compound; space group; method; result
ScIr5Al4; P4/mmm, No. 123; r²SCAN; "ħω_p 5.04 eV; vF,rms 6.84 ×10⁵ m/s; resistivity–mean free path product (ρλ) 16.4 ×10⁻¹⁶ Ω m²; min. plasma freq. 4.35 eV; maximum plasma frequency 5.36 eV; product of resistivity and electron mean free path along the most favourable axis 14.6 ×10⁻¹⁶ Ω m²"
ZrNiPt2; P4/mmm; r²SCAN; "ħω_p 2.50 eV; vF,rms 4.59 ×10⁵ m/s; resistivity–mean free path product (ρλ) 51.9 ×10⁻¹⁶ Ω m²; min. plasma freq. 2.46 eV; maximum plasma frequency 2.58 eV; product of resistivity and electron mean free path along the most favourable axis 45.8 ×10⁻¹⁶ Ω m²"
CaPd4AuSn2; R-3m, No. 166; r²SCAN; "ħω_p 5.42 eV; vF,rms 7.63 ×10⁵ m/s; resistivity–mean free path product (ρλ) 13.2 ×10⁻¹⁶ Ω m²; min. plasma freq. 3.65 eV; maximum plasma frequency 6.12 eV; product of resistivity and electron mean free path along the most favourable axis 10.4 ×10⁻¹⁶ Ω m²"
Ni2Ga; P63/mmc; r²SCAN; "ħω_p 4.56 eV; vF,rms 4.90 ×10⁵ m/s; resistivity–mean free path product (ρλ) 11.8 ×10⁻¹⁶ Ω m²; min. plasma freq. 3.02 eV; maximum plasma frequency 5.16 eV; product of resistivity and electron mean free path along the most favourable axis 9.35 ×10⁻¹⁶ Ω m²"
Mg3ZrRh4; R-3m, No. 166; r²SCAN; "ħω_p 5.04 eV; vF,rms 6.03 ×10⁵ m/s; resistivity–mean free path product (ρλ) 12.1 ×10⁻¹⁶ Ω m²; min. plasma freq. 4.77 eV; maximum plasma frequency 5.17 eV; product of resistivity and electron mean free path along the most favourable axis 11.7 ×10⁻¹⁶ Ω m²"
YRuIr2B; P4/mmm; r²SCAN; "ħω_p 4.38 eV; vF,rms 5.82 ×10⁵ m/s; resistivity–mean free path product (ρλ) 15.3 ×10⁻¹⁶ Ω m²; min. plasma freq. 4.07 eV; maximum plasma frequency 4.95 eV; product of resistivity and electron mean free path along the most favourable axis 12.3 ×10⁻¹⁶ Ω m²"
La3IrS2; I4/mmm, No. 139; r²SCAN+rVV10; "ħω_p 3.84 eV; vF,rms 4.92 ×10⁵ m/s; resistivity–mean free path product (ρλ) 18.1 ×10⁻¹⁶ Ω m²; min. plasma freq. 2.84 eV; maximum plasma frequency 4.25 eV; product of resistivity and electron mean free path along the most favourable axis 15.0 ×10⁻¹⁶ Ω m²"
MgTa2Pd9; P4/mmm, No. 123; r²SCAN; "ħω_p 2.18 eV; vF,rms 3.82 ×10⁵ m/s; resistivity–mean free path product (ρλ) 47.7 ×10⁻¹⁶ Ω m²; min. plasma freq. 1.78 eV; maximum plasma frequency 2.36 eV; product of resistivity and electron mean free path along the most favourable axis 41.1 ×10⁻¹⁶ Ω m²"
ZrRuSb; F-43m; r²SCAN; "ħω_p 4.12 eV; vF,rms 3.27 ×10⁵ m/s; resistivity–mean free path product (ρλ) 9.93 ×10⁻¹⁶ Ω m²"
Hf3Zr3FeSn2; P-62m, No. 189; r²SCAN; "ħω_p 3.68 eV; vF,rms 3.66 ×10⁵ m/s; resistivity–mean free path product (ρλ) 14.6 ×10⁻¹⁶ Ω m²; min. plasma freq. 2.12 eV; maximum plasma frequency 5.62 eV; product of resistivity and electron mean free path along the most favourable axis 6.98 ×10⁻¹⁶ Ω m²"
Ca5InAl5; P-6m2, No. 187; r²SCAN; "ħω_p 2.93 eV; vF,rms 4.39 ×10⁵ m/s; resistivity–mean free path product (ρλ) 26.7 ×10⁻¹⁶ Ω m²; min. plasma freq. 2.84 eV; maximum plasma frequency 2.97 eV; product of resistivity and electron mean free path along the most favourable axis 26.3 ×10⁻¹⁶ Ω m²"
Y2PdSe; Cmcm; r²SCAN; "ħω_p 3.03 eV; vF,rms 3.72 ×10⁵ m/s; resistivity–mean free path product (ρλ) 22.3 ×10⁻¹⁶ Ω m²; min. plasma freq. 1.77 eV; maximum plasma frequency 3.60 eV; product of resistivity and electron mean free path along the most favourable axis 17.3 ×10⁻¹⁶ Ω m²"
L10 PtHg; -; r²SCAN; "ħω_p 6.97 eV; vF,rms 11.6 ×10⁵ m/s; resistivity–mean free path product (ρλ) 12.2 ×10⁻¹⁶ Ω m²; min. plasma freq. 6.17 eV; maximum plasma frequency 8.33 eV; product of resistivity and electron mean free path along the most favourable axis 8.82 ×10⁻¹⁶ Ω m²"
LaThN2; R-3m; r²SCAN; "ħω_p 4.70 eV; vF,rms 6.70 ×10⁵ m/s; resistivity–mean free path product (ρλ) 15.7 ×10⁻¹⁶ Ω m²; min. plasma freq. 4.69 eV; maximum plasma frequency 4.70 eV; product of resistivity and electron mean free path along the most favourable axis 15.5 ×10⁻¹⁶ Ω m²"
Tl; Fm-3m; r²SCAN; "ħω_p 8.90 eV; vF,rms 12.4 ×10⁵ m/s; resistivity–mean free path product (ρλ) 8.13 ×10⁻¹⁶ Ω m²"
Sr2Ni3PtSn4; P-4m2, No. 115; r²SCAN; "ħω_p 4.46 eV; vF,rms 5.70 ×10⁵ m/s; resistivity–mean free path product (ρλ) 14.4 ×10⁻¹⁶ Ω m²; min. plasma freq. 3.12 eV; maximum plasma frequency 5.00 eV; product of resistivity and electron mean free path along the most favourable axis 11.1 ×10⁻¹⁶ Ω m²"